According to r2SCAN+rVV10//rev-vdW-DF2, O/C54-TiSi₂(111) adlayer system with atomic O on the Si termination (slab area 1.36 × 10⁻¹⁴ cm² per cell) (remark: not checked against measurements; the surface itself rearranges; may be far too high, as forms that rebuild the surface were set aside) has a mean reaction energy per adsorbate for forming the adlayer from O₂(g), at 17.6 nm⁻² of -4.06 eV. At the HISS level, substitutional sulfur neighboring an interstitial nickel atom in silicon (spin state with total moment 0 μB for defect charge +2 and 1 μB for defect charge +1) shows an offset ΔQ of the potential energy curve minima for charge states +2 and +1 of 2.83 amu^½ Å and a ΔR_max between charge states +2 and +1 of 0.35 Å. According to scalar-relativistic r2SCAN, the Rb–Ta pair (neutral atoms, isolated) (ΔE = E_pair − ΣE_atom, lowest electronic state identified) (remark: not checked against measurements) has an interaction energy at a separation of 0.35 Å of 9177.5 eV, an interaction energy at a separation of 0.4 Å of 6281.9 eV, an interaction energy at a separation of 0.45 Å of 4433.2 eV, an interaction energy at a separation of 0.5 Å of 3171.2 eV, an interaction energy at a separation of 0.6 Å of 1659.2 eV and an interaction energy at a separation of 0.7 Å of 935.6 eV. According to scalar-relativistic LDA, the Fe–Ir pair (neutral atoms, isolated) (energies in the center-of-mass system, classical scattering by the repulsive branch of the lowest state identified) (remark: not checked against measurements) has a momentum-transfer cross section at 100 eV of 3.93 Å², a momentum-transfer cross section at 300 eV of 2.65 Å², a momentum-transfer cross section at 1000 eV of 1.56 Å² and a momentum-transfer cross section at 3000 eV of 0.875 Å². At the optB88-vdW//r2SCAN+rVV10 level, the reaction [C4H9O3P]H* + MoCl5 → [C4H9O3P]MoCl4* + HCl at a full inhibitor layer of butylphosphonic acid (bound by BuPO3H2 + OH* → PC4H10O3* + H2O; 5.6 per nm²) on Cu2O(100) with 5.6 bridging OH per nm² (a model of copper's native oxide) (1.43 nm² cell) (remark: not checked against measurements; from a constrained structure, not a true saddle) shows an ETS − E(separated reactants) of 4.35 eV. According to rev-vdW-DF2//r2SCAN+rVV10, the etch step (*O)3Si(CH3) + H2O(g) → (*O)3Si(OH) + CH4(g) (H2O replacing CH3) on SiO₂ (amorphous, Si-CH₃ coverage 4.1 nm⁻²) (at the Si atom initially coordinated to three O at 1.62, 1.64 and 1.67 Å and one C at 1.85 Å, breaking the 1.85 Å bond, 1.45 nm² supercell) (remark: r2SCAN+rVV10 missed its lab check on barriers; may include the release of crowding strain; one patch of a glass that a learned potential made; one site of one small amorphous model) has an Ea (from the adsorbed state) of 2.00 eV, a relative TS energy (separated reactants = 0) of 1.66 eV and a reverse barrier from the adsorbed products of 3.01 eV. At the scalar-relativistic r2SCAN level, the O–Rb pair (neutral atoms, isolated) (ΔE = E_pair − ΣE_atom, lowest electronic state identified) (remark: not checked against measurements) shows an interaction energy at a separation of 1.6 Å of 0.323 eV, an interaction energy at a separation of 1.8 Å of -1.814 eV and an interaction energy at a separation of 2 Å of -2.773 eV. According to r2SCAN, H_i in a-In-Ga-Zn-O (In:Ga:Zn = 1:3:2) (in charge state -1, bonded as H–O(Zn)2 with O–Zn distances 1.99, 2.01 Å, next O 2.18 Å from H) (remark: a learned potential made the glass; this method's wavenumbers just missed their lab check) has an O-H stretching frequency in the harmonic approximation of 3687 cm^-1, a r(O–H) of 0.969 Å and a net charge on H by Bader partitioning of 0.57 e. According to PBEsol on HSE06 geometries, a silicon-site vacancy neighboring an interstitial hydrogen atom in 4H-silicon carbide (4H polytype, charge -1, spin 1, on the hexagonal site of Si, about C3v symmetry, nucleus: Si with 4 C at 1.88 to 1.89 Å, 4.65 Å from the atom with the most spin, mean of 3 alike) (remark: the isotropic part lacks core polarization) has a Si-29 contact hyperfine constant of -1.58 MHz and a ²⁹Si anisotropic HFCC A_aniso (A∥ = A_iso + 2A_aniso) of -0.31 MHz. At the rev-vdW-DF2 level, the reaction CH2NH* → CH2* + NH* on Al-terminated Al3Ti(110) (remark: this method missed its lab check) shows an ETS − EIS, with the adsorbed reactant as initial state of 0.97 eV and an ETS relative to the gas-phase reactant of -0.62 eV. At the PBEsol ΔSCF on r2SCAN geometries level, interstitial carbon neighboring an interstitial hydrogen atom in carbon [#227] (charge +1, atom: C with 1 H at 1.01 Å and 3 C at 1.30 to 1.45 Å, part of the defect) (remark: such values missed their lab check; it made C-H's shift too negative) shows a change in carbon 1s binding energy from its perfect-crystal value of -0.85 eV. At the scalar-relativistic MP2 level, the Y–Cd pair (neutral atoms, isolated) (head-on approach along the lowest potential curve found, at the stated c.m. energy) (remark: not checked against measurements; less sure, as one determinant describes the pair poorly) shows a distance of closest approach at 1 eV of 2.484 Å. According to r2SCAN, substitutional molybdenum in osmium [#194] (remark: not checked against measurements) has an E_sol(Mo) vs. bulk Mo of -0.34 eV. According to r2SCAN + T-matrix and Boltzmann transport, a vanadium-on-indium substitution in indium phosphide (neutral defect with 2 unpaired electrons, concentration 1 × 10²⁰ cm⁻³) (remark: this method missed its lab check; leaves out scattering by the defect's spin or reorientation) has a phonon thermal conductivity at room temperature with the defect's mass mismatch but unchanged force constants of 40.3 W/(m·K) and a phonon thermal conductivity at room temperature with defect-induced force-constant changes but no mass difference of 44.6 W/(m·K). At the a collision-limit estimate on ωB97M-V//PBE0-D3(BJ) level, the gas-phase reaction Sn(nPr)Cl3 → SnCl3 + nPr (remark: not checked against measurements) shows an upper-bound log10 k(p→∞) at 200 °C, with k in s⁻¹ of -10.9, an upper-bound log10 k(p→∞) at 300 °C, with k in s⁻¹ of -5.5 and an upper-bound log10 k(p→∞) at 400 °C, with k in s⁻¹ of -1.7. According to LAK ΔSCF on r2SCAN geometries, a Ga atom (neighbours O at 1.86, 1.86 and 1.87 Å; H at 1.54 Å; nearest metal Zn at 2.85 Å; 1.54 Å from the defect) at an O vacancy holding one H (charge -1; as H on metal; the missing O was bonded to 2 Ga and 1 Zn; nearest metals Ga at 1.6 Å, Zn at 1.7 Å, Ga at 2.1 Å, Ga at 3.1 Å and Zn at 3.5 Å) in amorphous InGaZnO₄ generated with a cooling rate of 3 K/ps (remark: not checked against measurements; a learned potential made the glass; it may ionize in a larger cell; metals trap two of the electrons, and in HSE06 such forms are almost never as stable as charge +1; without the cell's charged background, about 0.2 eV higher per unit of positive charge) has a Ga 2p core-level binding energy shift relative to the Ga average in the defect-free film of -0.28 eV. At the r2SCAN+rVV10 level, tetragonal (P42/nmc) HfO2 with N on 6.25% of the anion sites and compensating vacancies on 3.12% of the O sites (stress-free, Hf32O58N4 cell) (remark: the tetragonal cell is distorted, and is tetragonal only on average) shows an average Bader charge per Hf atom of 2.71 e, an average Bader charge per O atom of -1.37 e and an average Bader charge per N atom of -1.80 e. According to PBE0-D3(BJ)/SMD//B3LYP-D4, Ga(OH)₂(H₂O)–SbH₂ + H2O (aqueous Ga–Sb cleavage, GaSb cluster model) (hydrolysis pathway, in pure water, 3 extra water molecules treated explicitly) (remark: this method missed its lab check; the metal has fewer neighbors than in many solids, so may react far more easily than its film; the metal may hold too few waters; ωB97M-V's barriers on metals are below measured ones) has an overall free-energy barrier ΔG‡ (25 °C, largest climb from the reactants or any earlier minimum) of 95.0 kJ/mol and a log10 of the per-bond transition state theory rate in s⁻¹ at 25 °C in pure H2O of -3.8. According to rev-vdW-DF2, RuAl₂ [#70] has a V/N of 14 A^3/atom. According to rev-vdW-DF2, Al-terminated γ-TiAl(110) with one Al atom replaced by Zn at a depth of 5.5 Å (4-atom cell indexing) (remark: this method missed its lab check on pure metals) has a substitution energy of Zn for Al relative to bulk Zn and bulk Al of 0.39 eV. According to HSE06, N replacing O in the TiN(001) / a-Al₂O₃ / TiN(001) stack with 5.2 O atoms per nm² in excess (mixed Al/Ti site (2 Al, 1 Ti), 1.9 Å from the electrode's outermost plane at interface 1, 8.6×10¹³ cm⁻²) (remark: one site in one model) has an electrons donated by the defect to the electrode (Bader) of -0.24 and a Bader charge on N of -1.81 e. At the optB88-vdW//rev-vdW-DF2 level, the reaction CHCH(C)O* → CHCHO* + C* on Rh(211) (remark: the same calculation in rev-vdW-DF2 missed its lab check) shows an ETS − EIS, with the adsorbed reactant as initial state of 0.41 eV. According to scalar-relativistic r2SCAN, the Al–Mn pair (neutral atoms, isolated) (ΔE = E_pair − ΣE_atom, lowest electronic state identified) (remark: not checked against measurements) has an interaction energy at a separation of 1.6 Å of 3.966 eV, an interaction energy at a separation of 1.8 Å of 1.059 eV, an interaction energy at a separation of 2 Å of -0.256 eV and an interaction energy at a separation of 2.2 Å of -0.722 eV. At the harmonic transition-state theory on RPBE//rev-vdW-DF2 level, the elementary step CH₃C(O)O* + * → CH₂C(O)O* + H* on Mo(110) shows a log10 of the forward rate constant in s⁻¹ at 200 °C of 5.5, a log10 of the forward rate constant in s⁻¹ at 300 °C of 6.8, a log10 of the forward rate constant in s⁻¹ at 400 °C of 7.7 and a log10 of the backward rate constant in site⁻¹ s⁻¹ at 300 °C and unit coverages of 5.3. According to PBE0-D3(BJ), gaseous ScF (remark: a ground state's spin is unsure) has a total dipole moment of 2.35 D, a HOMO level of -4.93 eV, a calculated HOMO-LUMO energy gap of 2.93 eV, a vibrational zero-point energy of 4.2 kJ/mol, a S° at T = 298 K of 222 J/(mol K) and a harmonic IR peak position of the most intense band of 703 cm^-1. At the PBEsol ΔSCF on HSE06 geometries level, a Si atom (bonded to 3 Si at 2.37 to 2.42 Å; 1.9 Å from the defect's centre; 3.9 Å into the Si from the interface) at a Si vacancy (charge +1; spin moment 1 μB; 4.8 Å into the Si from the interface) in a stack of SiO₂ film on the Si(001) substrate in model 3 (remark: atoms' shifts narrowly missed their lab check; one small model of the interface; the frozen core made Si's shifts 12% too large in test molecules) shows an initial-state component of the Si 2p CLS vs. the same atom in the defect-free cell of 1.02 eV and a final-state relaxation contribution to the Si 2p BE shift vs. the same atom with no defect of -0.45 eV. At the r2SCAN+rVV10 level, the reaction H2S(g) → S(surface) + H2(g) on initially bare Ni(100), after adsorbing 1.0 S per nm² (0.96 nm² cell) (remark: this method missed its lab check) shows an integral reaction energy at this coverage, averaged from zero coverage of -2.95 eV. At the HSE06 on r2SCAN geometries level, an O atom (bonded to 1 Ga and 2 Zn; to 1 Ga and 3 Zn without the defect; 2.64 Å from the defect) at interstitial H (charge -1; as a hydroxyl; nearest metals Ga at 2.4 Å, Zn at 2.4 Å, Zn at 2.7 Å, Zn at 3.1 Å and Zn at 3.2 Å) in a-Ga-Zn-O (cation ratio Ga:Zn = 1:1) (remark: such values missed their lab check; a learned potential made the glass; metals trap two of the electrons, and in HSE06 such forms are almost never as stable as charge +1; includes a lasting rearrangement of the glass) shows an oxygen-17 quadrupolar coupling C_Q of -3.91 MHz. At the LAK level, a V_O in an a-SiO₂ stack with Mo(110) electrodes on both sides and 1.8 excess O/nm² (in the a-SiO₂ dielectric, 6.1 Å from the terminating plane of the electrode at interface 2, first shell of 2 Si, density per area 8.9×10¹³ cm⁻²) (remark: one site in one model) shows a charge state q(EF = EF,electrode) of 0.00 e. According to HISS, interstitial O in amorphous In-Zn oxide (In:Zn = 1:3) (at a site where it rests at charge 0 as a peroxide ion, with O bonded to Zn at 2.08 Å, In at 2.27 Å, and O bonded to Zn at 2.02 Å, Zn at 2.02 Å, Zn at 2.05 Å) (remark: a learned potential made the glass; not checked against measurements, and a related check on crystals missed; one site in one model; includes a lasting rearrangement of the glass) has a (0/−2) charge transition level below the CBM of 0.98 eV and a (0/−2) charge transition level above the VBM of 1.83 eV. According to r2SCAN+rVV10, a surface Al atom (bonded to 5 O, and to O of the adsorbate; 1.9 Å below the adsorbate-free surface's top heavy atom) beside intact adsorbed acetone on amorphous Al₂O₃ with 7.2 OH groups/nm² (0.90 nm⁻² coverage) (remark: one small patch, and a learned potential made the glass; the surface is metastable, as it has a lower form) has a shortest Al–O bond length of 1.83 Å, a longest Al-O bond distance of 2.12 Å and an Al–O bond length to the adsorbate of 1.95 Å. According to rev-vdW-DF2//r2SCAN+rVV10, the reaction AlMe3 → AlMe2* + Me* (AlMe3 = trimethylaluminium) at a full inhibitor layer of bis(dimethylamino)dimethylsilane (bound by SiMe2(NMe2)2 → SiC4H12N* + C2H6N*; 1.3 per nm²) on W(110) (clean surface) (1.48 nm² of surface per supercell) (remark: not checked against measurements) has a ΔE, separated reactants → adsorbed products of -0.44 eV.